Simulation summary

CsRb3K2As2 in #156 (+1% uniaxial strain along [0001]) was studied in SevenNet-0 (machine-learned potential), where its strain energy Es equals 0.179 meV atom⁻¹ and its axial stress under uniaxial loading (tensile positive) equals 0.124 GPa.
SrAl4O7 in #15 (+2% uniaxial strain along [010]) was studied in PBEsol, where its strain energy Es equals 2.535 meV atom⁻¹ and its axial stress under uniaxial loading (tensile positive) equals 3.152 GPa.
Within rigid-ion Morse (force field), MgZn3O4 in P-4m2 (+2% biaxial strain in the (001) plane) is found to have a strain energy Es of 1.903 meV atom⁻¹ and a mean in-plane stress σ∥ (positive = tensile) of 1.218 GPa.
Within HSE06, SnSiC in #164 (-3% uniaxial strain along [1-100]) is found to have a strain energy Es of 10.69 meV atom⁻¹ and an axial stress under uniaxial loading (tensile positive) of -6.458 GPa.
Within r2SCAN, AlNbO4 in #65 (+3% uniaxial strain along [100], other dimensions held) is found to have a strain energy Es of 16.34 meV atom⁻¹ and an axial stress under uniaxial loading (tensile positive) of 16.90 GPa.
α-AgGaO2 (+4.5% shear strain between [11-20] and [0001]) was studied in PET-OMAD-S+D3(BJ) (machine-learned potential), where its strain energy Es equals 0.834 meV atom⁻¹ and its shear stress equals 0.564 GPa.
Within r2SCAN, ordered Ge0.625Si0.375 in #6 (+3.6% biaxial strain in the (001) plane) is found to have a strain energy Es of 32.02 meV atom⁻¹ and a mean in-plane stress σ∥ (positive = tensile) of 6.157 GPa.
Within PET-MAD-S 1.6 (machine-learned potential), ordered AlAs0.6Sb0.4 in #44 (+2% biaxial strain in the (001) plane) is found to have a strain energy Es of 5.567 meV atom⁻¹ and a mean in-plane stress σ∥ (positive = tensile) of 1.725 GPa.
ZnS in #160 (+4.5% biaxial strain in the (0001) plane) was studied in PET-OMAD-S (machine-learned potential), where its strain energy Es equals 34.88 meV atom⁻¹ and its mean in-plane stress σ∥ (positive = tensile) equals 6.066 GPa.
Within rVV10, AsSeCl in #156 (+3% biaxial strain in the (0001) plane) is found to have a strain energy Es of 12.06 meV atom⁻¹ and a mean in-plane stress σ∥ (positive = tensile) of 2.513 GPa.
Within r2SCAN+D3(BJ), K2SrSnS4 in I-42m (-4.5% biaxial strain in the (001) plane, other dimensions held) is found to have a strain energy Es of 23.64 meV atom⁻¹ and a mean in-plane stress σ∥ (positive = tensile) of -3.632 GPa.
Ba2Nb2O7 in #12 (+3% uniaxial strain along [010]) was studied in MACE-MPA-0 (machine-learned potential), where its strain energy Es equals 2.155 meV atom⁻¹ and its axial stress under uniaxial loading (tensile positive) equals 1.109 GPa.
Within MS-B86bl, ordered AlP0.8As0.2 in #119 (-3.6% uniaxial strain along [100]) is found to have a strain energy Es of 11.83 meV atom⁻¹ and an axial stress under uniaxial loading (tensile positive) of -4.973 GPa.
Within AM05, InGaAl4P2As4 in Cm (+3% biaxial strain in the (100) plane) is found to have a strain energy Es of 18.85 meV atom⁻¹ and a mean in-plane stress σ∥ (positive = tensile) of 4.260 GPa.
Within CHGNet 0.3.0 (machine-learned potential), CoNiCuSn2 in #156 (-2% biaxial strain in the (11-20) plane) is found to have a strain energy Es of 4.730 meV atom⁻¹ and a mean in-plane stress σ∥ (positive = tensile) of -2.478 GPa.
Within PBEsol, KTlTeSe4 in Cm (+0.8% biaxial strain in the (001) plane) is found to have a strain energy Es of 0.447 meV atom⁻¹ and a mean in-plane stress σ∥ (positive = tensile) of 0.304 GPa.
beta-BeO (+1% uniaxial strain along [001], other dimensions held) was studied in PET-MAD-S 1.6 (machine-learned potential), where its strain energy Es equals 0.985 meV atom⁻¹ and its axial stress under uniaxial loading (tensile positive) equals 4.489 GPa.
Within HSE06, CoAu2CuSn2 in #71 (-1.5% uniaxial strain along [100]) (remark: not the ground state; doubtful) is found to have a strain energy Es of 1.080 meV atom⁻¹ and an axial stress under uniaxial loading (tensile positive) of -1.149 GPa.
Within PET-OMat-S (machine-learned potential), BaCu2HfS4 in #23 (+1.2% uniaxial strain along [100]) is found to have a strain energy Es of 0.668 meV atom⁻¹ and an axial stress under uniaxial loading (tensile positive) of 0.708 GPa.
Within MACE-MPA-0 (machine-learned potential), B19 MoIr in Pmma (+1% biaxial strain in the (001) plane) is found to have a strain energy Es of 6.335 meV atom⁻¹ and a mean in-plane stress σ∥ (positive = tensile) of 6.646 GPa.
Within PET-OMat-S (machine-learned potential), Sc3Ni2Zn in #123 (+1.2% biaxial strain in the (100) plane) is found to have a strain energy Es of 1.925 meV atom⁻¹ and a mean in-plane stress σ∥ (positive = tensile) of 1.497 GPa.
MgCN2 in #166 (+2% biaxial strain in the (0001) plane, other dimensions held) was studied in LDA, where its strain energy Es equals 5.202 meV atom⁻¹ and its mean in-plane stress σ∥ (positive = tensile) equals 3.751 GPa.
Within TM, Al2CO in #115 (+1% biaxial strain in the (001) plane) is found to have a strain energy Es of 1.430 meV atom⁻¹ and a mean in-plane stress σ∥ (positive = tensile) of 2.106 GPa.
Li2TeIBr5 in #8 (+2% uniaxial strain along [100]) was studied in r2SCAN+D3(BJ), where its strain energy Es equals 1.221 meV atom⁻¹ and its axial stress under uniaxial loading (tensile positive) equals 0.665 GPa.